## SiO₂ over Si₃N₄, Si atom (bonded to 1 O at 1.61 Å and 3 N at 1.69 to 1.82 Å; bonded to the added O; 2.3 Å into the amorphous Si3N4 from the interface) at interstitial O (charge -2; 2.6 Å into the amorphous Si3N4 from the interface) in a stack
HSE06 ΔSCF results
remark: atoms' shifts narrowly missed their lab check; one small model of the interface; the frozen core made Si's shifts 12% too large in test molecules
E_B(Si 2p, with defect) − E_B(Si 2p, same atom without defect): -1.50 eV